Simulation summary

compound & functional & remark & solute segregation energy from the preferred site in bulk molybdenum (negative for binding) [eV] \\
\hline
B diffusion along the Σ3 (112)[1-10] symmetric tilt grain boundary in bcc Mo & PBEsol & the same calculation in r2SCAN missed its lab check & -1.29 \\